Relaxed structures from a DFT study of As on N's site next to Mg on Ga's site in GaN (P63mc)

They can include metastable forms and reference structures, such as a clean host or a free molecule. Learned potentials proposed many of the starting structures, and made any amorphous part.

A periodic cell (AsGa149MgN149, charge -1), relaxed in DD-r2SCAN (18.4% exact exchange):
300
Lattice="15.8551 0 0 -7.9275 13.7309 0 0 0 15.4707" pbc="T T T"
Ga 3.168 1.83 0.002
Ga 12.685 1.83 0.002
Ga -1.61 4.526 0
Ga 1.607 4.526 0
Ga -4.814 10.075 0
Ga 4.811 10.075 0
Ga 7.926 10.072 0.002
Ga -3.205 12.862 0
Ga 3.203 12.862 0
Ga -0.001 7.099 0.078
Ga -1.782 10.182 0.078
Ga 1.779 10.182 0.078
N -0.001 1.826 1.944
N 3.167 1.829 1.948
N 6.339 1.833 1.943
N 9.513 1.833 1.943
N 12.686 1.829 1.948
N 4.756 4.575 1.943
N 7.926 4.577 1.944
N 11.096 4.575 1.943
N -3.172 7.324 1.949
N 3.169 7.324 1.949
N 6.343 7.323 1.943
N 9.509 7.323 1.943
N 7.926 10.073 1.948
N -6.348 12.818 1.944
N -0.001 12.815 1.949
N 6.345 12.818 1.944
N -1.592 4.561 1.951
N 1.589 4.561 1.951
N -0.001 7.268 2.011
N -4.775 10.073 1.951
N -1.635 10.097 2.011
N 1.632 10.097 2.011
N 4.772 10.073 1.951
N -3.184 12.828 1.951
N 3.181 12.828 1.951
Ga -0.001 9.154 2.518
Ga 1.583 0.915 2.58
Ga 4.753 0.923 2.581
Ga 7.926 0.918 2.57
Ga 11.099 0.923 2.581
Ga 14.269 0.915 2.58
Ga -0.001 3.655 2.578
Ga 3.175 3.656 2.581
Ga 6.342 3.662 2.576
Ga 9.511 3.662 2.576
Ga 12.677 3.656 2.581
Ga -1.603 6.389 2.602
Ga 1.6 6.389 2.602
Ga 4.758 6.407 2.57
Ga 7.926 6.407 2.576
Ga 11.095 6.407 2.57
Ga -3.197 9.15 2.602
Ga 3.194 9.15 2.602
Ga 6.348 9.152 2.581
Ga 9.504 9.152 2.581
Ga -4.763 11.904 2.578
Ga -1.595 11.924 2.602
Ga 1.592 11.924 2.602
Ga 4.761 11.904 2.578
Ga 7.926 11.902 2.58
N 1.584 0.916 4.525
N 4.755 0.921 4.524
N 7.926 0.924 4.516
N 11.097 0.921 4.524
N 14.268 0.916 4.525
N -0.001 3.657 4.522
N 3.174 3.659 4.524
N 6.342 3.663 4.522
N 9.51 3.663 4.522
N 12.678 3.659 4.524
N -1.595 6.4 4.54
N 1.593 6.4 4.54
N 4.762 6.404 4.516
N 7.926 6.407 4.522
N 11.09 6.404 4.516
N -3.183 9.151 4.54
N -0.001 9.154 4.494
N 3.181 9.151 4.54
N 6.345 9.152 4.524
N 9.507 9.152 4.524
N -4.762 11.903 4.522
N -1.589 11.912 4.54
N 1.587 11.912 4.54
N 4.759 11.903 4.522
N 7.926 11.901 4.524
Ga -0.001 7.33 5.144
Ga -1.581 10.066 5.144
Ga 1.578 10.066 5.144
Ga -0.001 1.829 5.159
Ga 3.17 1.831 5.159
Ga 6.342 1.833 5.156
Ga 9.511 1.833 5.156
Ga 12.683 1.831 5.159
Ga -1.588 4.568 5.157
Ga 1.585 4.568 5.157
Ga 4.758 4.577 5.156
Ga 7.926 4.577 5.156
Ga 11.095 4.577 5.156
Ga -3.183 7.317 5.155
Ga 3.18 7.317 5.155
Ga 6.342 7.321 5.156
Ga 9.51 7.321 5.156
Ga -4.766 10.073 5.157
Ga 4.764 10.073 5.157
Ga 7.926 10.07 5.159
Ga -6.345 12.817 5.159
Ga -3.18 12.821 5.157
Ga -0.001 12.828 5.155
Ga 3.177 12.821 5.157
Ga 6.342 12.817 5.159
N -0.001 1.829 7.101
N 3.169 1.83 7.101
N 6.341 1.833 7.1
N 9.512 1.833 7.1
N 12.684 1.83 7.101
N -1.587 4.565 7.093
N 1.585 4.565 7.094
N 4.757 4.576 7.1
N 7.926 4.577 7.1
N 11.096 4.576 7.1
N -3.184 7.317 7.087
N -0.001 7.326 7.097
N 3.181 7.317 7.087
N 6.342 7.322 7.1
N 9.51 7.322 7.1
N -4.769 10.075 7.094
N -1.585 10.068 7.097
N 1.582 10.068 7.097
N 4.766 10.075 7.094
N 7.926 10.071 7.1
N -6.345 12.817 7.101
N -3.183 12.822 7.094
N -0.001 12.829 7.087
N 3.18 12.822 7.093
N 6.343 12.817 7.101
Ga 1.584 0.916 7.737
Ga 4.755 0.918 7.736
Ga 7.926 0.919 7.739
Ga 11.098 0.918 7.736
Ga 14.268 0.916 7.737
Ga -0.001 3.66 7.737
Ga 3.171 3.66 7.736
Ga 6.341 3.662 7.737
Ga 9.512 3.662 7.737
Ga 12.681 3.66 7.736
Ga -1.598 6.4 7.707
Ga 1.595 6.4 7.707
Ga 4.758 6.406 7.739
Ga 7.926 6.408 7.737
Ga 11.094 6.406 7.739
Ga -3.184 9.149 7.707
Ga 3.181 9.149 7.707
Ga 6.343 9.154 7.736
Ga 9.51 9.154 7.736
Ga -4.76 11.901 7.737
Ga -1.588 11.913 7.707
Ga 1.585 11.913 7.707
Ga 4.757 11.901 7.737
Ga 7.926 11.901 7.737
Ga -0.001 9.154 7.753
N -1.617 6.386 9.634
N 1.614 6.386 9.634
N -3.207 9.14 9.634
N 3.204 9.14 9.634
N -1.591 11.937 9.634
N 1.589 11.937 9.634
N 1.584 0.915 9.678
N 4.754 0.923 9.676
N 7.926 0.921 9.68
N 11.098 0.923 9.676
N 14.268 0.915 9.678
N -0.001 3.661 9.678
N 3.175 3.657 9.676
N 6.342 3.662 9.679
N 9.511 3.662 9.679
N 12.677 3.657 9.676
N 4.76 6.405 9.68
N 7.926 6.407 9.679
N 11.092 6.405 9.68
N -0.001 9.154 9.722
N 6.347 9.151 9.676
N 9.505 9.151 9.676
N -4.759 11.901 9.678
N 4.756 11.901 9.678
N 7.926 11.901 9.678
Ga -0.001 7.24 10.245
Ga -1.659 10.111 10.245
Ga 1.656 10.111 10.245
Ga -0.001 1.831 10.315
Ga 3.17 1.831 10.314
Ga 6.341 1.832 10.316
Ga 9.511 1.832 10.316
Ga 12.682 1.831 10.313
Ga -1.593 4.572 10.315
Ga 1.59 4.572 10.316
Ga 4.756 4.577 10.316
Ga 7.926 4.577 10.314
Ga 11.096 4.577 10.316
Ga -3.171 7.324 10.31
Ga 3.168 7.324 10.31
Ga 6.341 7.323 10.316
Ga 9.511 7.323 10.316
Ga -4.766 10.067 10.316
Ga 4.763 10.067 10.316
Ga 7.926 10.069 10.313
Ga -6.343 12.816 10.315
Ga -3.174 12.824 10.316
Ga -0.001 12.814 10.31
Ga 3.171 12.824 10.315
Ga 6.34 12.816 10.315
N -0.001 7.146 12.131
N -1.741 10.158 12.131
N 1.738 10.158 12.131
N -0.001 1.826 12.257
N 3.168 1.83 12.254
N 6.343 1.834 12.259
N 9.51 1.834 12.259
N 12.684 1.83 12.254
N -1.603 4.548 12.254
N 1.6 4.548 12.254
N 4.759 4.578 12.259
N 7.926 4.577 12.257
N 11.094 4.578 12.259
N -3.168 7.326 12.257
N 3.165 7.326 12.257
N 6.342 7.32 12.259
N 9.51 7.32 12.259
Mg -0.001 9.154 12.287
N -4.791 10.071 12.254
N 4.789 10.071 12.254
N 7.926 10.071 12.254
N -6.348 12.818 12.257
N -3.19 12.844 12.254
N -0.001 12.811 12.257
N 3.187 12.844 12.254
N 6.345 12.818 12.257
Ga 1.585 0.916 12.888
Ga 4.752 0.924 12.89
Ga 7.926 0.905 12.892
Ga 11.101 0.924 12.89
Ga 14.267 0.916 12.888
Ga -0.001 3.662 12.884
Ga 3.175 3.655 12.89
Ga 6.342 3.663 12.892
Ga 9.51 3.663 12.892
Ga 12.677 3.655 12.89
Ga -1.567 6.397 12.881
Ga 1.564 6.397 12.881
Ga 4.746 6.413 12.892
Ga 7.926 6.406 12.892
Ga 11.106 6.413 12.892
Ga -3.172 9.176 12.881
Ga 3.169 9.176 12.881
Ga 6.349 9.153 12.89
Ga 9.503 9.153 12.89
Ga -4.758 11.9 12.884
Ga -1.606 11.889 12.881
Ga 1.603 11.889 12.881
Ga 4.755 11.9 12.884
Ga 7.926 11.899 12.888
As -0.001 9.154 14.661
N 1.584 0.915 14.836
N 4.746 0.944 14.834
N 7.926 0.919 14.838
N 11.106 0.944 14.834
N 14.268 0.915 14.836
N -0.001 3.644 14.837
N 3.19 3.64 14.834
N 12.663 3.64 14.834
N 6.344 3.664 14.836
N 9.508 3.664 14.836
N -1.628 6.322 14.838
N 1.625 6.322 14.838
N 4.758 6.406 14.838
N 7.926 6.404 14.836
N 11.094 6.406 14.838
N 6.37 9.148 14.834
N 9.482 9.148 14.834
N -3.267 9.162 14.838
N 3.264 9.161 14.838
N -4.773 11.909 14.837
N 4.77 11.909 14.837
N 7.926 11.901 14.835
N -1.641 11.979 14.838
N 1.638 11.979 14.838
Ga -0.001 1.822 15.468
Ga 6.342 1.833 15.466
Ga 9.51 1.833 15.466
Ga 4.758 4.577 15.466
Ga 7.926 4.577 15.468
Ga 11.094 4.577 15.466
Ga -3.164 7.328 15.463
Ga 3.161 7.328 15.463
Ga 6.342 7.321 15.466
Ga 9.51 7.321 15.466
Ga -6.351 12.82 15.468
Ga -0.001 12.806 15.463
Ga 6.348 12.82 15.468

A periodic cell (AsGa149MgN149, net moment 1 μB), relaxed in r2SCAN:
300
Lattice="15.919 0 0 -7.9595 13.7863 0 0 0 15.5531" pbc="T T T"
Ga -0.001 1.827 -0.001
Ga 3.18 1.837 0.004
Ga 12.736 1.837 0.004
Ga -1.622 4.531 0.005
Ga 1.619 4.531 0.005
Ga 7.958 4.596 -0.001
Ga -3.189 7.351 0
Ga 3.186 7.351 0
Ga -4.847 10.118 0.005
Ga 4.844 10.118 0.005
Ga 7.958 10.113 0.004
Ga -6.379 12.873 -0.001
Ga -3.227 12.924 0.005
Ga -0.001 12.871 0
Ga 3.224 12.924 0.005
Ga 6.376 12.873 -0.001
Ga -0.001 7.066 0.057
Ga -1.841 10.253 0.057
Ga 1.838 10.253 0.057
N -0.001 1.834 1.954
N 3.18 1.837 1.957
N 6.365 1.84 1.953
N 9.551 1.84 1.953
N 12.737 1.837 1.957
N -1.597 4.582 1.96
N 1.594 4.582 1.96
N 4.775 4.594 1.953
N 7.958 4.596 1.954
N 11.141 4.594 1.953
N -0.001 7.312 1.988
N -3.185 7.353 1.958
N 3.182 7.353 1.958
N 6.368 7.353 1.953
N 9.548 7.353 1.953
N -4.791 10.114 1.96
N -1.629 10.131 1.989
N 1.626 10.131 1.989
N 4.788 10.114 1.96
N 7.958 10.113 1.957
N -6.373 12.87 1.954
N -3.195 12.878 1.96
N -0.001 12.867 1.958
N 3.192 12.878 1.96
N 6.37 12.87 1.954
Ga 1.589 0.919 2.595
Ga 4.772 0.927 2.598
Ga 7.958 0.925 2.589
Ga 11.144 0.927 2.598
Ga 14.327 0.919 2.595
Ga -0.001 3.668 2.596
Ga 3.188 3.671 2.598
Ga 6.368 3.677 2.592
Ga 9.549 3.677 2.592
Ga 12.728 3.671 2.598
Ga -1.611 6.416 2.613
Ga 1.608 6.416 2.613
Ga 4.78 6.431 2.589
Ga 7.958 6.432 2.592
Ga 11.137 6.431 2.589
Ga -3.21 9.185 2.613
Ga -0.001 9.191 2.551
Ga 3.207 9.185 2.613
Ga 6.374 9.189 2.598
Ga 9.542 9.189 2.598
Ga 7.958 11.95 2.595
Ga -4.784 11.952 2.596
Ga -1.6 11.973 2.613
Ga 1.597 11.973 2.613
Ga 4.781 11.952 2.596
N 1.59 0.919 4.547
N 4.775 0.923 4.548
N 7.958 0.924 4.542
N 11.141 0.923 4.548
N 14.326 0.919 4.547
N -0.001 3.673 4.546
N 3.186 3.675 4.548
N 6.367 3.677 4.545
N 9.549 3.677 4.545
N 12.731 3.675 4.548
N 4.778 6.432 4.542
N 7.958 6.433 4.545
N 11.138 6.432 4.541
N -0.001 9.191 4.52
N 6.369 9.189 4.548
N 9.547 9.189 4.548
N 7.958 11.948 4.547
N -4.78 11.95 4.546
N 4.777 11.95 4.546
N -1.596 6.431 4.56
N 1.593 6.431 4.56
N -3.19 9.19 4.56
N 3.187 9.19 4.56
N -1.595 11.953 4.56
N 1.592 11.953 4.56
Ga -0.001 1.836 5.187
Ga 3.182 1.838 5.187
Ga 6.367 1.841 5.186
Ga 9.549 1.841 5.186
Ga 12.734 1.838 5.187
Ga -1.594 4.587 5.186
Ga 1.591 4.587 5.186
Ga 4.777 4.595 5.186
Ga 7.958 4.596 5.185
Ga 11.139 4.595 5.186
Ga -3.194 7.348 5.185
Ga 3.191 7.348 5.185
Ga -0.001 7.359 5.185
Ga 6.368 7.351 5.186
Ga 9.548 7.351 5.186
Ga -4.784 10.114 5.186
Ga -1.588 10.107 5.185
Ga 1.585 10.107 5.185
Ga 4.782 10.114 5.186
Ga 7.958 10.111 5.187
Ga -6.371 12.869 5.187
Ga -3.192 12.872 5.186
Ga -0.001 12.877 5.185
Ga 3.189 12.872 5.186
Ga 6.368 12.869 5.187
N -0.001 1.837 7.138
N 3.181 1.838 7.137
N 6.367 1.84 7.137
N 9.55 1.84 7.137
N 12.735 1.838 7.137
N -1.593 4.588 7.133
N 1.591 4.588 7.133
N 4.776 4.595 7.137
N 7.958 4.596 7.137
N 11.14 4.595 7.137
N -3.193 7.349 7.13
N 3.19 7.349 7.13
N -0.001 7.359 7.147
N 6.367 7.352 7.137
N 9.549 7.352 7.137
N -4.784 10.114 7.133
N -1.588 10.107 7.147
N 1.585 10.107 7.147
N 4.781 10.114 7.133
N 7.958 10.111 7.137
N -6.37 12.868 7.138
N -3.192 12.871 7.133
N -0.001 12.876 7.13
N 3.189 12.871 7.133
N 6.368 12.868 7.138
Ga 1.59 0.919 7.777
Ga 4.774 0.922 7.776
Ga 7.958 0.924 7.78
Ga 11.142 0.922 7.776
Ga 14.326 0.919 7.777
Ga -0.001 3.674 7.777
Ga 3.185 3.675 7.776
Ga 6.367 3.677 7.778
Ga 9.549 3.677 7.778
Ga 12.731 3.675 7.776
Ga -1.604 6.426 7.757
Ga 1.601 6.426 7.757
Ga 4.778 6.431 7.78
Ga 7.958 6.433 7.778
Ga 11.138 6.431 7.78
Ga -3.197 9.186 7.757
Ga -0.001 9.191 7.816
Ga 3.194 9.186 7.758
Ga 6.369 9.19 7.776
Ga 9.547 9.19 7.776
Ga -4.78 11.95 7.777
Ga 4.777 11.95 7.777
Ga 7.958 11.949 7.777
Ga -1.595 11.961 7.758
Ga 1.592 11.961 7.758
N 1.59 0.919 9.728
N 4.774 0.927 9.725
N 7.958 0.923 9.731
N 11.142 0.927 9.725
N 14.326 0.919 9.728
N -0.001 3.675 9.728
N 3.189 3.672 9.725
N 6.368 3.677 9.729
N 9.549 3.677 9.729
N 12.727 3.672 9.725
N -1.619 6.412 9.701
N 1.616 6.412 9.701
N 4.778 6.432 9.731
N 7.958 6.432 9.729
N 11.138 6.432 9.731
N -3.217 9.18 9.701
N 3.214 9.18 9.701
N 6.373 9.188 9.725
N 9.543 9.188 9.725
N -4.779 11.949 9.728
N 4.776 11.949 9.728
N 7.958 11.949 9.728
N -1.599 11.981 9.701
N 1.596 11.981 9.701
N -0.001 9.191 9.817
Ga -0.001 7.258 10.318
Ga -1.675 10.157 10.318
Ga 1.672 10.157 10.318
Ga -0.001 1.836 10.369
Ga 3.182 1.838 10.367
Ga 6.366 1.841 10.37
Ga 9.55 1.841 10.37
Ga 12.734 1.838 10.367
Ga -1.601 4.581 10.37
Ga 1.598 4.581 10.37
Ga 4.776 4.594 10.37
Ga 7.958 4.596 10.369
Ga 11.14 4.594 10.37
Ga -3.189 7.351 10.369
Ga 3.186 7.351 10.369
Ga 6.368 7.352 10.37
Ga 9.548 7.352 10.37
Ga -4.794 10.111 10.37
Ga 4.791 10.111 10.37
Ga 7.958 10.111 10.367
Ga -6.371 12.868 10.369
Ga -3.194 12.882 10.37
Ga -0.001 12.872 10.369
Ga 3.191 12.882 10.37
Ga 6.368 12.868 10.369
N -0.001 7.193 12.247
N -1.731 10.19 12.247
N 1.728 10.19 12.247
N -0.001 1.833 12.32
N 3.18 1.837 12.316
N 6.367 1.841 12.322
N 9.549 1.841 12.322
N 12.736 1.837 12.316
N -1.608 4.564 12.317
N 1.605 4.564 12.317
N 4.777 4.595 12.322
N 7.958 4.596 12.32
N 11.139 4.595 12.322
N -3.183 7.354 12.325
N 3.18 7.354 12.325
N 6.368 7.35 12.322
N 9.548 7.35 12.322
Mg -0.002 9.191 12.275
N -4.812 10.114 12.317
N 4.809 10.114 12.317
N 7.958 10.113 12.316
N -6.374 12.87 12.32
N -3.205 12.896 12.317
N -0.001 12.865 12.325
N 3.202 12.895 12.317
N 6.371 12.87 12.32
Ga 1.591 0.919 12.957
Ga 4.769 0.931 12.958
Ga 7.958 0.918 12.961
Ga 11.147 0.931 12.958
Ga 14.326 0.919 12.957
Ga -0.001 3.671 12.955
Ga 3.19 3.666 12.958
Ga 6.369 3.678 12.96
Ga 9.547 3.678 12.96
Ga 12.726 3.666 12.958
Ga -1.591 6.408 12.953
Ga 1.588 6.408 12.953
Ga 4.773 6.435 12.961
Ga 7.958 6.431 12.96
Ga 11.143 6.435 12.961
Ga -3.206 9.206 12.953
Ga 3.203 9.206 12.953
Ga 6.379 9.19 12.958
Ga 9.537 9.19 12.958
Ga 7.958 11.948 12.957
Ga -4.782 11.951 12.955
Ga -1.617 11.959 12.953
Ga 1.614 11.959 12.953
Ga 4.779 11.951 12.955
As -0.001 9.191 14.782
N 1.591 0.919 14.913
N 7.958 0.925 14.916
N 14.326 0.919 14.913
N 4.766 0.951 14.911
N 11.151 0.951 14.911
N -0.001 3.66 14.915
N 3.205 3.653 14.911
N 6.371 3.679 14.914
N 9.546 3.679 14.914
N 12.711 3.653 14.911
N -1.644 6.342 14.915
N 1.641 6.342 14.915
N 4.779 6.431 14.916
N 7.958 6.429 14.914
N 11.137 6.431 14.916
N -3.29 9.193 14.915
N 3.287 9.193 14.915
N 6.398 9.183 14.911
N 9.519 9.183 14.911
N 7.958 11.948 14.913
N -4.791 11.957 14.916
N -1.648 12.038 14.915
N 1.645 12.038 14.915
N 4.789 11.957 14.916
Ga 6.367 1.844 15.551
Ga 9.549 1.844 15.551
Ga 4.78 4.594 15.551
Ga 11.136 4.594 15.551
Ga 6.371 7.349 15.551
Ga 9.545 7.349 15.551

A periodic cell (AsGa149MgN149, charge -1), relaxed in r2SCAN:
300
Lattice="15.919 0 0 -7.9595 13.7863 0 0 0 15.5531" pbc="T T T"
Ga 3.18 1.837 0.003
Ga 12.736 1.837 0.003
Ga -1.617 4.545 0.001
Ga 1.614 4.545 0.001
Ga -4.833 10.115 0.001
Ga 4.83 10.116 0.001
Ga 7.958 10.112 0.003
Ga -3.218 12.913 0.001
Ga 3.215 12.913 0.001
Ga -0.001 7.13 0.079
Ga -1.786 10.222 0.079
Ga 1.784 10.222 0.079
N -0.001 1.833 1.953
N 3.179 1.837 1.957
N 6.365 1.841 1.952
N 9.551 1.841 1.952
N 12.737 1.837 1.957
N -1.599 4.58 1.96
N 1.596 4.58 1.96
N 4.776 4.593 1.952
N 7.958 4.596 1.954
N 11.141 4.593 1.952
N -0.001 7.298 2.021
N -3.185 7.353 1.958
N 3.182 7.353 1.958
N 6.369 7.353 1.952
N 9.547 7.353 1.952
N -4.794 10.114 1.96
N -1.641 10.138 2.021
N 1.638 10.138 2.021
N 4.791 10.114 1.96
N 7.958 10.114 1.957
N -6.373 12.87 1.953
N -3.196 12.88 1.96
N -0.001 12.867 1.958
N 3.194 12.88 1.96
N 6.37 12.87 1.953
Ga -0.001 9.191 2.533
Ga 1.589 0.919 2.594
Ga 4.772 0.926 2.595
Ga 7.958 0.922 2.585
Ga 11.144 0.926 2.595
Ga 14.327 0.919 2.594
Ga -0.001 3.67 2.593
Ga 3.187 3.671 2.595
Ga 6.367 3.677 2.591
Ga 9.549 3.677 2.591
Ga 12.729 3.671 2.595
Ga -1.609 6.415 2.617
Ga 1.607 6.415 2.617
Ga 4.777 6.432 2.585
Ga 7.958 6.433 2.591
Ga 11.14 6.433 2.585
Ga -3.209 9.187 2.616
Ga 3.207 9.187 2.617
Ga 6.373 9.189 2.595
Ga 9.543 9.189 2.595
Ga 7.958 11.95 2.594
Ga -4.783 11.951 2.593
Ga -1.602 11.972 2.616
Ga 1.599 11.972 2.617
Ga 4.78 11.952 2.593
N 1.59 0.919 4.547
N 4.774 0.924 4.547
N 7.958 0.927 4.539
N 11.142 0.924 4.547
N 14.326 0.919 4.547
N -0.001 3.672 4.545
N 3.187 3.674 4.547
N 6.367 3.677 4.545
N 9.549 3.677 4.545
N 12.729 3.674 4.547
N 4.781 6.43 4.539
N 7.958 6.432 4.545
N 11.135 6.43 4.539
N -0.001 9.191 4.518
N 6.371 9.189 4.547
N 9.546 9.189 4.547
N 7.958 11.949 4.547
N -4.781 11.951 4.545
N 4.778 11.951 4.545
N -1.602 6.426 4.564
N 1.599 6.426 4.564
N -3.196 9.188 4.564
N 3.193 9.188 4.564
N -1.596 11.959 4.564
N 1.593 11.959 4.564
Ga -0.001 1.837 5.187
Ga 3.182 1.838 5.187
Ga 6.367 1.841 5.185
Ga 9.549 1.841 5.185
Ga 12.734 1.838 5.187
Ga -1.594 4.586 5.185
Ga 1.591 4.586 5.185
Ga 4.777 4.595 5.185
Ga 7.958 4.596 5.185
Ga 11.139 4.595 5.185
Ga -3.196 7.347 5.183
Ga 3.193 7.347 5.183
Ga -0.001 7.36 5.174
Ga 6.368 7.351 5.185
Ga 9.549 7.351 5.185
Ga -4.786 10.114 5.185
Ga -1.587 10.107 5.173
Ga 1.585 10.107 5.173
Ga 4.783 10.114 5.185
Ga 7.958 10.11 5.187
Ga -6.371 12.868 5.187
Ga -3.193 12.873 5.185
Ga -0.001 12.88 5.183
Ga 3.19 12.873 5.185
Ga 6.368 12.868 5.187
N -0.001 1.836 7.138
N 3.181 1.838 7.137
N 6.366 1.84 7.137
N 9.55 1.84 7.137
N 12.735 1.838 7.137
N -1.594 4.584 7.13
N 1.591 4.584 7.13
N 4.776 4.595 7.137
N 7.958 4.596 7.137
N 11.14 4.595 7.137
N -3.197 7.346 7.124
N 3.194 7.346 7.124
N -0.001 7.355 7.135
N 6.368 7.352 7.137
N 9.549 7.352 7.137
N -4.788 10.116 7.13
N -1.591 10.109 7.134
N 1.588 10.109 7.135
N 4.785 10.116 7.13
N 7.958 10.111 7.137
N -6.371 12.869 7.138
N -3.195 12.874 7.13
N -0.001 12.881 7.124
N 3.193 12.874 7.13
N 6.368 12.869 7.138
Ga -1.604 6.426 7.749
Ga 1.601 6.426 7.749
Ga -3.197 9.186 7.749
Ga 3.194 9.186 7.749
Ga -1.594 11.961 7.749
Ga 1.592 11.961 7.749
Ga 1.59 0.919 7.779
Ga 4.774 0.921 7.778
Ga 7.958 0.923 7.781
Ga 11.142 0.921 7.778
Ga 14.326 0.919 7.779
Ga -0.001 3.674 7.779
Ga 3.184 3.675 7.778
Ga 6.366 3.677 7.779
Ga 9.55 3.677 7.779
Ga 12.732 3.675 7.778
Ga 4.777 6.432 7.781
Ga 7.958 6.434 7.779
Ga 11.139 6.432 7.781
Ga -0.001 9.191 7.797
Ga 6.368 9.19 7.778
Ga 9.548 9.19 7.778
Ga -4.779 11.949 7.779
Ga 4.776 11.949 7.779
Ga 7.958 11.949 7.779
N 1.59 0.919 9.729
N 4.773 0.927 9.726
N 7.958 0.925 9.731
N 11.143 0.927 9.726
N 14.326 0.919 9.729
N -0.001 3.676 9.728
N 3.188 3.672 9.726
N 6.367 3.677 9.73
N 9.549 3.677 9.73
N 12.728 3.672 9.726
N -1.623 6.411 9.685
N 1.621 6.411 9.685
N 4.779 6.431 9.731
N 7.958 6.433 9.73
N 11.137 6.431 9.731
N -3.22 9.176 9.685
N 3.217 9.176 9.685
N 6.373 9.188 9.726
N 9.543 9.188 9.726
N -4.778 11.949 9.728
N 4.775 11.949 9.728
N 7.958 11.949 9.729
N -1.598 11.986 9.685
N 1.595 11.986 9.685
N -0.001 9.191 9.775
Ga -0.001 7.267 10.302
Ga -1.667 10.153 10.302
Ga 1.665 10.153 10.302
Ga -0.001 1.839 10.371
Ga 3.183 1.839 10.369
Ga 6.366 1.839 10.372
Ga 9.55 1.839 10.372
Ga 12.733 1.839 10.369
Ga -1.6 4.59 10.371
Ga 1.597 4.589 10.371
Ga 4.775 4.595 10.372
Ga 7.958 4.596 10.37
Ga 11.141 4.595 10.372
Ga -3.184 7.354 10.366
Ga 3.181 7.354 10.366
Ga 6.367 7.352 10.372
Ga 9.549 7.352 10.372
Ga -4.786 10.108 10.371
Ga 4.783 10.108 10.371
Ga 7.958 10.11 10.369
Ga -6.369 12.867 10.371
Ga -3.187 12.876 10.371
Ga -0.001 12.866 10.366
Ga 3.185 12.876 10.371
Ga 6.366 12.867 10.371
N -0.001 7.176 12.196
N -1.746 10.198 12.196
N 1.744 10.199 12.196
N -0.001 1.833 12.321
N 3.181 1.837 12.318
N 6.368 1.841 12.323
N 9.548 1.841 12.323
N 12.735 1.837 12.318
N -1.609 4.566 12.318
N 1.606 4.566 12.318
N 4.778 4.596 12.323
N 7.958 4.596 12.321
N 11.139 4.596 12.323
N 6.368 7.35 12.323
N 9.549 7.35 12.323
N -3.18 7.356 12.321
N 3.177 7.356 12.321
N -4.81 10.111 12.318
N 4.808 10.111 12.318
N 7.958 10.112 12.318
N -6.373 12.87 12.321
N -3.203 12.896 12.318
N -0.001 12.862 12.321
N 3.2 12.896 12.318
N 6.371 12.87 12.321
Mg -0.001 9.191 12.355
Ga 1.591 0.92 12.958
Ga 4.771 0.927 12.959
Ga 7.958 0.909 12.961
Ga 11.146 0.927 12.959
Ga 14.325 0.92 12.957
Ga -0.001 3.676 12.954
Ga 3.188 3.669 12.959
Ga 6.368 3.678 12.961
Ga 9.548 3.678 12.961
Ga 12.729 3.669 12.959
Ga -1.573 6.423 12.95
Ga 1.57 6.423 12.95
Ga 4.765 6.439 12.961
Ga 7.958 6.432 12.961
Ga 11.151 6.439 12.961
Ga -3.184 9.214 12.95
Ga 3.182 9.214 12.95
Ga 6.375 9.19 12.959
Ga 9.541 9.19 12.959
Ga -4.777 11.948 12.954
Ga -1.613 11.936 12.95
Ga 1.61 11.936 12.95
Ga 4.775 11.948 12.954
Ga 7.958 11.948 12.957
As -0.001 9.191 14.737
N 1.59 0.919 14.913
N 4.765 0.948 14.912
N 7.958 0.922 14.916
N 11.151 0.948 14.912
N 14.326 0.919 14.913
N -0.001 3.659 14.915
N 3.203 3.655 14.912
N 6.37 3.679 14.914
N 9.546 3.679 14.914
N 12.714 3.655 14.912
N -1.634 6.348 14.915
N 1.631 6.348 14.915
N 4.777 6.432 14.916
N 7.958 6.43 14.914
N 11.139 6.432 14.916
N -3.28 9.198 14.915
N 3.277 9.198 14.915
N 6.395 9.185 14.912
N 9.521 9.185 14.912
N 7.958 11.949 14.913
N -4.792 11.957 14.915
N -1.647 12.027 14.915
N 1.644 12.027 14.915
N 4.789 11.957 14.915
Ga 6.368 1.841 15.549
Ga 9.549 1.841 15.549
Ga 4.777 4.596 15.549
Ga 11.139 4.596 15.549
Ga -3.177 7.358 15.546
Ga 3.174 7.358 15.546
Ga 6.368 7.35 15.549
Ga 9.549 7.351 15.549
Ga -0.001 12.858 15.546
Ga -0.001 1.83 15.551
Ga 7.958 4.596 15.551
Ga -6.376 12.872 15.551
Ga 6.374 12.872 15.551
